Calculated properties

crystal	space group	system	functional	result
MnFe2Pt2Ni5	C2/m	Cr substituting for Fe, 1 in 6	hybrid DFT (HSE06)	mean density of states in a window of roughly ±0.4 eV centred on E<sub>F</sub> 0.311 states/eV per atom; degree of spin polarisation around E<sub>F</sub> -20.22 %; total spin magnetic moment of the cell 45.67 Bohr magnetons; largest on-site spin moment 3.892 Bohr magnetons
GaTaO4	C2/m	(110) surface, 10.8 Å film	hybrid DFT (HSE06)	conduction band minimum below the vacuum level 2.7 eV